DFT results

We ran HSE06 ΔSCF on r2SCAN+rVV10 geometries on a surface Al atom (bonded to 3 O, and to Cl of the adsorbate; 0.3 Å above the adsorbate-free surface's top heavy atom) beside intact adsorbed SiH3Cl on Al2O3(0001) (α phase, clean surface) (adsorbate coverage of 0.73 per nm²) (remark: its lab check passed, but had no case like this; partly dissociated, with a bond stretched by over 18%; at best metastable, as a reacted form is lower; a bond of the surface opens) and found that its Al 2p3/2 CLS relative to the substrate component is -0.24 eV.